{"compound": "InGaZnO4 (amorphous, low density, 5.24 g/cm³)", "system": "Ga atom (neighbours O at 1.84, 1.88 and 1.88 Å; H at 1.63 Å; nearest metal In at 3.01 Å; 1.62 Å from the defect) at an O vacancy holding two H (charge +2; as one H on metal and a hydroxyl; the missing O was bonded to 1 In, 1 Ga and 1 Zn; nearest metals Ga at 1.6 Å, Zn at 2.0 Å, Zn at 3.0 Å, In at 3.0 Å and In at 3.6 Å)", "method": "HSE06 on r2SCAN geometries", "remark": "such values missed their lab check; a learned potential made the glass", "⁷¹Ga QCC (C_Q) [MHz]": 9.8, "EFG asymmetry parameter η": 0.85}
{"compound": "amorphous Ga2O3 (a-Ga2O3)", "system": "Ga atom (bonded to 4 O; 3.72 Å from the defect) at an O vacancy holding one H (charge +1; as H on metal; the missing O was bonded to 3 Ga; nearest metals Ga at 1.7 Å, Ga at 1.9 Å, Ga at 2.1 Å, Ga at 3.3 Å and Ga at 3.4 Å)", "method": "HSE06 on r2SCAN geometries", "remark": "such values missed their lab check; a learned potential made the glass", "⁷¹Ga QCC (C_Q) [MHz]": 31.2}